supported Sn_4 cluster on θ-TaN(0001) terminated by a complete NH layer at the next N positions, unreacted with the surface / r2SCAN+rVV10 (remark: this method missed its lab check; a lower flat form between the capping groups may have been missed; the program warned about an electronic state; the slab's magnetism may be an artefact; an idealized termination) / heaped or upright form energy, taken relative to the flat-lying form -0.09 eV
Rh in place of one Si atom 4.2 Å below the Ru/Si-terminated CsCl-type RuSi(110) surface / RPBE on rescaled rev-vdW-DF2 geometries (remark: the same calculation in rev-vdW-DF2 missed its lab check on pure metals) / substitutional formation energy E_form (Rh supplied by solid rhodium, Si removed to solid silicon) 2.15 eV
wet-etch step in which aqueous HF2⁻ and NH4⁺ together break the Ge-Si bond of the SiGe model Ge(SiH3)2(OH)-SiH3, 3 further explicit waters, etchant at 1 mol/L, its parts already together, direct path with no adduct / PBE0-D3(BJ)/SMD//B3LYP-D4 (remark: this method missed its lab check; ωB97M-V's barriers for Ge and SiGe are far above those from measured etch rates) / effective activation Gibbs energy at 25 °C (maximum rise above the lowest preceding minimum, reactants included) 154.2 kJ mol⁻¹ / log₁₀(k_TST/s⁻¹) per bond (25 °C, [preassociated etchant] = 1 M) -14.2
clean Pd(111) surface, surface Pd atom (bonded to 9 Pd, and to Si of the adsorbate; level with the adsorbate-free surface's top heavy atom) beside the adsorbed product of the step SiH4 → SiH3* + H*, coverage 0.95 per nm² / RPBE ΔSCF on r2SCAN+rVV10 geometries (remark: its lab check passed, but had no case like this; the product may have lower forms) / Pd 3d5/2 binding energy (referenced to the Fermi level, calibrated to one measured line) 335.73 eV / Pd 3d5/2 CLS relative to the substrate component 0.64 eV
amorphous In-Zn-O with In:Zn = 2:1, O atom (of a hydroxyl; neighbours In at 2.18 Å (which has 5 O), In at 2.22 Å (4 O), In at 2.59 Å (6 O); H at 0.991 Å; 0.99 Å from the defect) at an O vacancy holding two H (charge +2; as one H on metal and a hydroxyl; the missing O was bonded to 4 In; nearest metals In at 1.9 Å, In at 2.4 Å, In at 2.5 Å, In at 2.9 Å and Zn at 3.5 Å) / LAK on r2SCAN geometries (remark: such values missed their lab check; a learned potential made the glass) / ¹⁷O quadrupole coupling C_Q (eQV_zz/h) -4.44 MHz / η (EFG) 0.72
monoclinic zirconium(IV) oxide, Hf-for-Zr substitution neighboring a La-for-Zr substitution, charge 0, spin 1/2, about C1 symmetry, nucleus: O with 1 O at 2.11 Å, 3 Zr at 2.21 to 2.25 Å and 1 Hf at 2.50 Å, 2.11 Å from the atom with the most spin / r2SCAN on HSE06 geometries (remark: a lower, rearranged state exists; in a test radical the isotropic part was over 25% off the all-electron value) / isotropic ¹⁷O HFCC -94.0 MHz / ¹⁷O dipolar hyperfine coupling T (A∥ = a_iso + 2T) -72.0 MHz
monoclinic hafnium(IV) oxide in P2_1/c, #14, Ba-for-Hf substitution, charge -1, spin 1/2, about C1 symmetry, nucleus: Ba with 8 O at 2.38 to 3.27 Å, part of the defect, 4.43 Å from the atom with the most spin / HSE06 (remark: this charge is never the stable one; the isotropic part lacks core polarization) / principal ¹³⁷Ba hyperfine value (smallest in size) 59.7 MHz / principal ¹³⁷Ba hyperfine value (middle in size) 60.2 MHz / principal ¹³⁷Ba hyperfine value (largest in size) 144 MHz
1L-WS2, one impact of a neutral 50 eV Ar atom, incident along the normal, aimed at a point 0.1 Å from the highest atom, which is S, on a line that passes 0.10 Å from S at the top and 1.73 Å from W 1.6 Å below the top, slab at 0 K / PBEsol molecular dynamics (remark: not checked against measurements; one trajectory, not a mean) / exit energy of the reflected Ar 0.77 eV / kinetic energy of reflected argon normalised to its impact energy (E/E0) 1.5 %
gaseous SnClI, name: chloroiodotin / binary-encounter-Bethe (BEB) theory on G0W0 levels//ωB97X-D3(BJ) (remark: not checked against measurements) / kiz (Maxwellian, Te = 2 eV) 7.1e-16 m³/s / kiz (Maxwellian, Te = 3 eV) 5.1e-15 m³/s / kiz (Maxwellian, Te = 5 eV) 2.8e-14 m³/s / kiz (Maxwellian, Te = 10 eV) 1.2e-13 m³/s
defect complex of C_O and H near the interface of amorphous SiO2 on amorphous InGaZnO4, 1.2 Å into the amorphous SiO2 from interface 1 / HSE06 (remark: one site in one model; the passivant doesn't stay bonded at the defect) / net spin moment of the cell at charge +5 0.00 μ_B
decomposition of CH3CH(CH2)NC(CH2)NCH(CH3)CH3* into CH3CH(CH3)NC(CH2)NCH(CH2)CH2* and H* over Ni/Si-terminated NiSi(010) (lattice constants ordered b < a < c) / RPBE//rev-vdW-DF2 (remark: not checked against measurements; the surface itself rearranges; may include a sideways shift of the top layer, which this method favours) / ΔEr (each adsorbed species calculated separately) 0.88 eV
a-InGaZnO (In:Ga:Zn = 5:1:6), Zn atom (neighbours O at 1.88, 1.90 and 2.13 Å; H at 1.63 Å; nearest metal Zn at 2.78 Å; 1.63 Å from the defect) at an O vacancy holding one H (charge -1; as H on metal; the missing O was bonded to 1 In and 2 Zn; nearest metals Zn at 1.9 Å, Zn at 2.0 Å, In at 2.4 Å, In at 2.7 Å and Zn at 2.8 Å) / LAK on r2SCAN geometries (remark: such values missed their lab check; a learned potential made the glass; metals trap two of the electrons, and in HSE06 such forms are almost never as stable as charge +1) / ⁶⁷Zn C_Q 29.3 MHz / η (EFG) 0.68